DFT-r2SCAN run on MnScCr2Se6 (R3) finished: magnetic moment per atom = 1.0 μ_B/atom